{"compound": "Hf4Se", "space_group": "#122", "system": "(100) face, 16.5 Å thick film", "method": "r2SCAN", "average nearest-neighbor distance [Å]": 2.705, "distance between the top and bottom atomic planes of the slab [Å]": 15.28, "minimum nearest-neighbour distance [Å]": 2.651}
{"compound": "RuCaBa2O6", "space_group": "#225", "system": "(110) face, 5.9 Å thick film", "method": "r2SCAN", "remark": "not the ground state", "average nearest-neighbor distance [Å]": 2.094, "distance between the top and bottom atomic planes of the slab [Å]": 5.005, "minimum nearest-neighbour distance [Å]": 1.772}
{"compound": "Mo3Ru2Ni", "space_group": "P-6m2", "system": "(11-20) surface, 6.8 Å film", "method": "r2SCAN", "average nearest-neighbor distance [Å]": 2.516, "distance between the top and bottom atomic planes of the slab [Å]": 5.275, "minimum nearest-neighbour distance [Å]": 2.348}
{"compound": "MnFe2Ga", "space_group": "Immm", "system": "(010) surface, 4.0 Å film", "method": "PBEsol", "average nearest-neighbor distance [Å]": 2.377, "distance between the top and bottom atomic planes of the slab [Å]": 2.616, "minimum nearest-neighbour distance [Å]": 2.273}
{"compound": "TlCsTeSe2", "space_group": "#12", "system": "(010) face, 8.1 Å thick film", "method": "r2SCAN", "average nearest-neighbor distance [Å]": 2.968, "distance between the top and bottom atomic planes of the slab [Å]": 5.559, "minimum nearest-neighbour distance [Å]": 2.621}
{"compound": "Rb2UO4", "space_group": "I4/mmm", "system": "(100) surface, 8.7 Å film", "method": "HSE06", "average nearest-neighbor distance [Å]": 2.252, "distance between the top and bottom atomic planes of the slab [Å]": 6.560, "minimum nearest-neighbour distance [Å]": 1.853}
{"compound": "TiCo3", "space_group": "I4/mmm", "system": "(100) surface, 7.1 Å film", "method": "PBEsol", "average nearest-neighbor distance [Å]": 2.409, "distance between the top and bottom atomic planes of the slab [Å]": 5.343, "minimum nearest-neighbour distance [Å]": 2.388}
{"compound": "In3Ir2", "system": "thin (0001)-oriented layer, t ≈ 11 Å, outermost In atoms replaced with Cd", "method": "PBEsol", "average nearest-neighbor distance [Å]": 2.692, "vertical distance between the top and bottom atoms [Å]": 9.395, "minimum distance d_min from a substitution site to any atom in the rest of the slab [Å]": 2.773}
{"compound": "ScYAs", "space_group": "#129", "system": "(101) face, 10.8 Å thick film", "method": "r2SCAN", "average nearest-neighbor distance [Å]": 2.858, "distance between the top and bottom atomic planes of the slab [Å]": 9.455, "minimum nearest-neighbour distance [Å]": 2.773}
{"compound": "Cd2ZnBe3Se3Te3", "space_group": "#157", "system": "(10-10) face, 12.2 Å thick film", "method": "PBEsol", "average nearest-neighbor distance [Å]": 2.335, "distance between the top and bottom atomic planes of the slab [Å]": 10.47, "minimum nearest-neighbour distance [Å]": 2.137}
{"compound": "Y3CuO", "space_group": "Cmcm", "system": "(100) surface, 7.1 Å film", "method": "r2SCAN", "average nearest-neighbor distance [Å]": 2.422, "distance between the top and bottom atomic planes of the slab [Å]": 5.369, "minimum nearest-neighbour distance [Å]": 2.259}
{"compound": "AlPdGd", "space_group": "#189", "system": "(10-10) face, 6.2 Å thick film", "method": "PBEsol", "average nearest-neighbor distance [Å]": 2.684, "distance between the top and bottom atomic planes of the slab [Å]": 4.838, "minimum nearest-neighbour distance [Å]": 2.586}
{"compound": "GaLaSe2", "space_group": "#26", "system": "(110) face, 10.2 Å thick film", "method": "HSE06", "average nearest-neighbor distance [Å]": 2.654, "distance between the top and bottom atomic planes of the slab [Å]": 9.476, "minimum nearest-neighbour distance [Å]": 2.425}
{"compound": "D019 SnTi3", "space_group": "#194", "system": "(10-10) face, 5.1 Å thick film", "method": "r2SCAN", "average nearest-neighbor distance [Å]": 2.746, "distance between the top and bottom atomic planes of the slab [Å]": 3.591, "minimum nearest-neighbour distance [Å]": 2.694}
{"compound": "CaP3", "space_group": "#12", "system": "(110) face, 10.6 Å thick film", "method": "r2SCAN", "average nearest-neighbor distance [Å]": 2.354, "distance between the top and bottom atomic planes of the slab [Å]": 9.524, "minimum nearest-neighbour distance [Å]": 2.123}
{"compound": "ZnLaCa", "space_group": "#107", "system": "(110) face, 12.7 Å thick film", "method": "r2SCAN", "average nearest-neighbor distance [Å]": 3.103, "distance between the top and bottom atomic planes of the slab [Å]": 10.38, "minimum nearest-neighbour distance [Å]": 3.052}